DFT results

Within DFT-PBEsol, LiIrB [Fddd, No. 70] (r2SCAN-optimized geometry with lattice parameters a < b < c) is found to have a Sharvin conductance per unit area through the (001) plane of 0.0943 ×10¹⁵ S/m², a Sharvin conductance per unit area through the (100) plane of 0.125 ×10¹⁵ S/m², a Sharvin conductance per unit area through the (010) plane of 0.155 ×10¹⁵ S/m², a Sharvin conductance per unit area through the (110) plane of 0.142 ×10¹⁵ S/m², a Sharvin conductance per unit area through the (101) plane of 0.129 ×10¹⁵ S/m² and a Sharvin conductance per unit area through the (011) plane of 0.140 ×10¹⁵ S/m².

Within LAK, BaGe (barium monogermanide) [Cmcm, No. 63] (r2SCAN cell and atomic positions, with b > a > c) is found to have a Sharvin conductance per unit area through the (001) plane of 0.107 ×10¹⁵ S/m², a Sharvin conductance per unit area through the (100) plane of 0.0722 ×10¹⁵ S/m², a Sharvin conductance per unit area through the (010) plane of 0.0390 ×10¹⁵ S/m², a Sharvin conductance per unit area through the (110) plane of 0.0711 ×10¹⁵ S/m², a Sharvin conductance per unit area through the (101) plane of 0.0956 ×10¹⁵ S/m² and a Sharvin conductance per unit area through the (011) plane of 0.102 ×10¹⁵ S/m².

Within DFT-PBEsol, Y2AlGe3 [Pnma, No. 62] (crystal structure from r2SCAN, cell edges b, a, c in order of increasing length) is found to have a Sharvin conductance per unit area through the (001) plane of 0.190 ×10¹⁵ S/m², a Sharvin conductance per unit area through the (100) plane of 0.382 ×10¹⁵ S/m², a Sharvin conductance per unit area through the (010) plane of 0.204 ×10¹⁵ S/m², a Sharvin conductance per unit area through the (110) plane of 0.286 ×10¹⁵ S/m², a Sharvin conductance per unit area through the (101) plane of 0.364 ×10¹⁵ S/m² and a Sharvin conductance per unit area through the (011) plane of 0.203 ×10¹⁵ S/m².

Within TASK, CrB-type vanadium monoboride [Cmcm, No. 63] (remark: not checked against measurements) is found to have a Sharvin conductance per unit area through the (111) plane of 0.539 ×10¹⁵ S/m² and a mean ballistic G/A, averaged over all planes of 0.556 ×10¹⁵ S/m².

ZrGe2 (zirconium digermanide) [Cmcm, No. 63] (r2SCAN cell and atomic positions, with b > a > c) was studied in DFT-PBEsol, where its Sharvin conductance per unit area through the (001) plane equals 0.364 ×10¹⁵ S/m², its Sharvin conductance per unit area through the (100) plane equals 0.356 ×10¹⁵ S/m², its Sharvin conductance per unit area through the (010) plane equals 0.177 ×10¹⁵ S/m², its Sharvin conductance per unit area through the (110) plane equals 0.349 ×10¹⁵ S/m², its Sharvin conductance per unit area through the (101) plane equals 0.340 ×10¹⁵ S/m² and its Sharvin conductance per unit area through the (011) plane equals 0.357 ×10¹⁵ S/m².

Within r²SCAN+SOC, La5Ru3Al2 [I213, No. 199] (cell and coordinates from the r²SCAN meta-GGA) is found to have a Sharvin conductance per unit area through the (001) plane of 0.238 ×10¹⁵ S/m², a Sharvin conductance per unit area through the (110) plane of 0.236 ×10¹⁵ S/m² and a Sharvin conductance per unit area through the (111) plane of 0.237 ×10¹⁵ S/m².

Within RPBE, MgAlSi [Pnma] (remark: not checked against measurements) is found to have a Sharvin conductance per unit area through the (111) plane of 0.586 ×10¹⁵ S/m² and a mean ballistic G/A, averaged over all planes of 0.530 ×10¹⁵ S/m².

CuAl2-type AgIn2 (cell and coordinates from the r²SCAN meta-GGA) was studied in DFT-PBEsol, where its Sharvin conductance per unit area through the (001) plane equals 0.791 ×10¹⁵ S/m², its Sharvin conductance per unit area through the (100) plane equals 0.805 ×10¹⁵ S/m², its Sharvin conductance per unit area through the (110) plane equals 0.745 ×10¹⁵ S/m², its Sharvin conductance per unit area through the (101) plane equals 0.768 ×10¹⁵ S/m² and its Sharvin conductance per unit area through the (111) plane equals 0.786 ×10¹⁵ S/m².

Within r²SCAN+SOC, TiAs2 (titanium diarsenide) [Pnnm, No. 58] (r2SCAN cell and atomic positions, with b > a > c) is found to have a Sharvin conductance per unit area through the (111) plane of 0.120 ×10¹⁵ S/m².

NbS (niobium(II) sulfide) [P-6m2, No. 187] was studied in DFT-HSE06 (remark: not checked against measurements), where its Sharvin conductance per unit area through the (0001) plane equals 1.07 ×10¹⁵ S/m², its Sharvin conductance per unit area through the (10-10) plane equals 0.835 ×10¹⁵ S/m², its Sharvin conductance per unit area through the (11-20) plane equals 0.839 ×10¹⁵ S/m², its Sharvin conductance per unit area through the (10-11) plane equals 0.952 ×10¹⁵ S/m² and its mean ballistic G/A, averaged over all planes equals 0.925 ×10¹⁵ S/m².

CsCl-type LuHg [Pm-3m, No. 221] (cell and coordinates from the r²SCAN meta-GGA) was studied in LAK, where its Sharvin conductance per unit area through the (001) plane equals 0.546 ×10¹⁵ S/m², its Sharvin conductance per unit area through the (110) plane equals 0.646 ×10¹⁵ S/m² and its Sharvin conductance per unit area through the (111) plane equals 0.689 ×10¹⁵ S/m².

Within DFT-PBEsol, dhcp lanthanum metal [P63/mmc, No. 194] (cell and coordinates from the r²SCAN meta-GGA) (remark: the structure isn't fully relaxed; the lattice has imaginary phonons at 295 K in one or more functionals) is found to have a Sharvin conductance per unit area through the (0001) plane of 0.628 ×10¹⁵ S/m², a Sharvin conductance per unit area through the (10-10) plane of 0.584 ×10¹⁵ S/m², a Sharvin conductance per unit area through the (11-20) plane of 0.586 ×10¹⁵ S/m² and a Sharvin conductance per unit area through the (10-11) plane of 0.595 ×10¹⁵ S/m².